half-Heusler TiCoSb in F-43m (+1.2% strain applied along the [110] axis) was studied in r2SCAN, where its density equals 7.531 g/cm³, its mean distance to the nearest neighbour equals 2.525 Å, its shortest distance from Ti to its first shell of neighbours equals 2.521 Å, its longest distance from Ti to its first shell of neighbours equals 2.557 Å and its mean transverse strain equals -0.323 %.
Within PBEsol, rhombohedral Al2 Ga1 N5 Sc2 in R3m is found to have a density of 3.878 g/cm³, a mean distance to the nearest neighbour of 1.945 Å, a lattice constant a of 3.236 Å, a lattice constant c of 40.19 Å and a mean distance from the Sc site to its 4 nearest neighbours of 2.054 Å.
Within PBEsol, rhombohedral Al1 In1 O3 in R-3 is found to have a density of 5.970 g/cm³, a mean distance to the nearest neighbour of 1.939 Å, a lattice constant a of 5.108 Å, a lattice constant c of 14.02 Å and a mean distance from the Al site to its 6 nearest neighbours of 1.934 Å.
Within rev-vdW-DF2, 1T-TiSSe in P3m1 is found to have a density of 4.358 g/cm³, a mean distance to the nearest neighbour of 2.460 Å, a lattice constant a of 3.450 Å, a lattice constant c of 5.874 Å and a mean distance from the Ti site to its 6 nearest neighbours of 2.487 Å.
Within PBEsol, rhombohedral S1 Sc1 Se1 Tl1 in R3m is found to have a density of 6.346 g/cm³, a mean distance to the nearest neighbour of 2.758 Å, a lattice constant a of 3.817 Å, a lattice constant c of 22.42 Å and a mean distance from the Sc site to its 6 nearest neighbours of 2.642 Å.
cubic Ba2 Hf1 O6 Zr1 in Fm-3m (-1% biaxial strain parallel to (001)) was studied in PBEsol, where its density equals 7.429 g/cm³, its mean distance to the nearest neighbour equals 2.237 Å, its shortest distance from Zr to its first shell of neighbours equals 2.075 Å, its longest distance from Zr to its first shell of neighbours equals 2.109 Å and its strain normal to the (001) plane equals 0.521 %.
Within rev-vdW-DF2, rhombohedral Sb1 Sc1 Se1 Te2 in R3m is found to have a density of 5.797 g/cm³, a mean distance to the nearest neighbour of 2.881 Å, a lattice constant a of 4.097 Å, a lattice constant c of 29.61 Å and a mean distance from the Sc site to its 6 nearest neighbours of 2.846 Å.
orthorhombic Bi1 Ga1 In1 P1 in Pmm2 was studied in PBE, where its density equals 5.939 g/cm³, its mean distance to the nearest neighbour equals 2.590 Å, its lattice constant a equals 4.275 Å, its lattice constant b equals 4.397 Å, its lattice constant c equals 6.314 Å and its mean distance from the Ga site to its 4 nearest neighbours equals 2.618 Å.